DFT results

When the reaction Si2H6 → SiH3* + SiH3* (dissociative adsorption) on TiN(100) clean surface (surface cell area 1.16 nm²) is calculated with r²SCAN+rVV10, the net charge of the reacting Ti atom from Bader analysis of the transition state is 1.81 e.

We ran r²SCAN+rVV10 on the reaction butanal → C4H7O* + H* (as an enolate) on a-TiO2 (4.1 OH/nm²) (1.46 nm² surface unit cell) (remark: one patch of a glass that a learned potential made) and found that its q_B(reacting Ti, TS) from Bader charge analysis is 2.38 e, its q_B(reacting C, TS) from Bader charge analysis is -0.17 e and its q_B(reacting H, TS) from Bader charge analysis is 0.46 e.